Computed values

We ran optB88-vdW//r2SCAN+rVV10 on benzenethiol adsorbed on SiOCH, modeled as methylated amorphous SiO2 with 2.8 Si-CH3 and 1.4 OH per nm² (surface cell area 1.45 nm²) (remark: not checked against measurements; one patch of a glass that a learned potential made; the slab may have a lower form) and found that its adsorption energy of the intact molecule, negative when bound is -1.03 eV.
We ran HSE06-D3(BJ)//r2SCAN+rVV10 on butylamine adsorbed on a-Al2O3 with a surface OH coverage of 7.2 per nm² (surface cell area 1.11 nm²) (remark: not checked against measurements; one patch of a glass that a learned potential made; the slab has a lower form) and found that its adsorption energy of the intact molecule, negative when bound is -1.69 eV.
We ran optB88-vdW//r2SCAN+rVV10 on bis(ethylcyclopentadienyl)ruthenium adsorbed on a full inhibitor layer of bis(dimethylamino)dimethylsilane (bound by SiMe2(NMe2)2 → SiC4H12N* + C2H6N*; 1.1 per nm²) on clean (100)-oriented TiN surface (surface cell area 1.78 nm²) (remark: not checked against measurements) and found that its adsorption energy of the intact molecule, negative when bound is -0.91 eV.
When bis(tert-butylimido)bis(dimethylamido)molybdenum adsorbed on clean molybdenum (110) surface (surface cell area 1.54 nm²) is calculated with r2SCAN+rVV10, the adsorption energy of the intact molecule, negative when bound is -5.30 eV.
When tetrakis(ethylmethylamido)hafnium adsorbed on a full inhibitor layer of aniline (bound by aniline → C6H6N* + ½ H2; 1.9 per nm²) on clean ruthenium (0001) surface (surface cell area 1.57 nm²) is calculated with rev-vdW-DF2//r2SCAN+rVV10 (remark: not checked against measurements), the adsorption energy of the intact molecule, negative when bound is -1.01 eV.
We ran r2SCAN+rVV10 on trichloro(propyl)silane adsorbed on amorphous Si3N4 with surface densities of 4.3 NH2 and 4.3 NH per nm² (surface cell area 1.16 nm²) (remark: not checked against measurements; one patch of a glass that a learned potential made; the slab has a lower form) and found that its adsorption energy of the intact molecule, negative when bound is -0.68 eV.
When (cyclopentadienyl)tris(dimethylamido)hafnium adsorbed on a full inhibitor layer of 3-hexyne (bound by hexyne + H* → C6H11*; 2.5 per nm²) on amorphous HfO2 with 6.7 OH per nm² (1.19 nm² cell) is calculated with ωB97M-V//r2SCAN+rVV10 (remark: not checked against measurements; one patch of a glass that a learned potential made), the adsorption energy of the intact molecule, negative when bound is -0.88 eV.
When MoCl5 adsorbed on a full inhibitor layer of dichlorodimethylsilane (bound by SiMe2Cl2 → SiC2H6* + 2 Cl*; 2.0 per nm²) on clean tungsten (110) surface (surface cell area 1.48 nm²) is calculated with r2SCAN+rVV10 (remark: not checked against measurements; the inhibitors move aside, over an unknown barrier), the adsorption energy of the intact molecule, negative when bound is -2.79 eV.
We ran rev-vdW-DF2//r2SCAN+rVV10 on HfCl4 adsorbed on a full inhibitor layer of (dimethylamino)trimethylsilane (bound by SiMe3(NMe2) → SiC5H14N* + ½ H2; 2.0 per nm²), less one molecule per cell, on bare Co(0001) (1.47 nm² cell) (remark: not checked against measurements) and found that its adsorption energy of the intact molecule, negative when bound is -2.26 eV.
We ran r2SCAN+rVV10 on (cyclopentadienyl)tris(dimethylamido)hafnium adsorbed on a full inhibitor layer of 2,2,6,6-tetramethyl-3,5-heptanedione (enol) (bound by Hthd → C11H19O2* + ½ H2; 1.3 per nm²), less one molecule per cell, on clean copper (111) surface (surface cell area 1.48 nm²) (remark: not checked against measurements) and found that its adsorption energy of the intact molecule, negative when bound is -1.43 eV.